First-principles data

- In4P3As [Cm], +1% biaxial strain in the (001) plane: GGA-PBEsol (remark: doubtful: the gap is so narrow that the bands may be inverted) electron effective mass 0.03 electron masses
- ScLuAl₂O₆ [I4̄2m, no. 121]: r²SCAN electron effective mass 1.19 electron masses
- Ag2Ta4O11 [R-3c], on the lattice of Na2Ta4O11: GGA-PBEsol electron effective mass 0.47 electron masses
- Sb₂AlP₂As [Cm, no. 8]: PBE+D3(BJ) (remark: doubtful: the gap is so narrow that the bands may be inverted) electron effective mass 0.36 electron masses